First-principles data

Within r2SCAN, LaTiPt2Cu (space group #119) is found to have a DOS at the Fermi level of 0.79 per eV per atom.

Within r2SCAN, Ga6AlSn (space group #123) is found to have a DOS at the Fermi level of 0.37 per eV per atom.

HfRu4Al3 (space group Pmmm) was studied in r2SCAN, where its DOS at the Fermi level equals 0.73 per eV per atom.

Within r2SCAN, Li2US3 (space group #12) is found to have a DOS at the Fermi level of 0.17 per eV per atom.

Within r2SCAN, RuCu2Al3 (space group #123) is found to have a DOS at the Fermi level of 0.17 per eV per atom.

Zr4RhPd (space group #124) was studied in r2SCAN, where its DOS at the Fermi level equals 1.20 per eV per atom.

NiPd2Se6 (space group #12) was studied in r2SCAN+rVV10, where its DOS at the Fermi level equals 0.27 per eV per atom.

Within r2SCAN, BaPt3Ga2 (space group P6/mmm) is found to have a DOS at the Fermi level of 0.27 per eV per atom.

Within r2SCAN, Ba4ZnIr3O12 (space group #166) is found to have a DOS at the Fermi level of 0.51 per eV per atom.

Ca2MnRh4As3 (space group P-4m2) was studied in r2SCAN, where its DOS at the Fermi level equals 0.44 per eV per atom.

Within r2SCAN, Mg4Pt2AlSi (space group P-6m2) is found to have a DOS at the Fermi level of 0.15 per eV per atom.

Ta2Nb2Mo3 (space group R-3m) was studied in r2SCAN, where its DOS at the Fermi level equals 0.80 per eV per atom.